WC-type NbN, C-on-N substitution (C<sub>N</sub>), doped with 5.56% carbon and biaxially strained by -0.5% in the (0001) plane by DFT-PBE -> lattice constant a 2.945 Å, lattice constant c 2.887 Å, mean distance from the doped site to its 6 nearest neighbours 2.229 Å, change in volume per atom -0.051 %
β-GeTe (100) surface, 18.0 Å thin film by rVV10 (remark: doubtful: the cells may differ in a second way, such as a distortion that only some of them made, so their differences needn't come from the stated change) -> ionization potential 4.42 eV